Simulation summary

Formula  Space group  System  Functional  Remark  Result
Na4AgAlSn2  C2/m, #12  -  r²SCAN  doubtful  density of states within about 0.2 eV of the Fermi energy 0.113 states/eV per atom
PtCu3Sn4  P2/m, #10  -  vdW-DF-cx  -  density of states within about 0.2 eV of the Fermi energy 0.360 states/eV per atom
Nb2CSi  Pmmn, #59  at 12 GPa  PBE  -  density of states within about 0.2 eV of the Fermi energy 0.570 states/eV per atom
1T-NbTe2  P-3m1  +2.25% shear strain between [1-100] and [0001]  PBE+D3(BJ)  -  density of states within about 0.2 eV of the Fermi energy 0.650 states/eV per atom; mean carrier speed at the Fermi energy 4.606 10⁵ m/s; ΔE vs. the undeformed cell 1.069 meV/atom; shear component of the stress tensor 0.603 GPa
TiTaSiGe  Pmmm, #47  -1.5% biaxial strain in the (001) plane  AM05  doubtful: the average over energy may be far from the value at the Fermi level itself, and can even change the other way  density of states within about 0.2 eV of the Fermi energy 0.536 states/eV per atom
Ag2In  P63/mmc  -  PBE  -  density of states within about 0.2 eV of the Fermi energy 0.278 states/eV per atom
θ-CuGa2  P4/mmm, #123  -0.75% biaxial strain in the (001) plane  PBEsol  -  density of states within about 0.2 eV of the Fermi energy 0.257 states/eV per atom; mean carrier speed at the Fermi energy 10.82 10⁵ m/s; ΔE vs. the undeformed cell 0.940 meV/atom; average in-plane stress (tensile positive) -1.218 GPa
TaAsCl  -  2D slab, +1.6% uniaxial strain along a shortest lattice vector  PBE  doubtful: the cells may differ in a second way, such as a distortion that only some of them made, so their differences needn't come from the stated change  density of states within about 0.2 eV of the Fermi energy 0.446 states/eV per atom; ΔE vs. the undeformed cell -5.185 meV/atom; in-plane uniaxial stress (+ tensile, − compressive) -2.007 N/m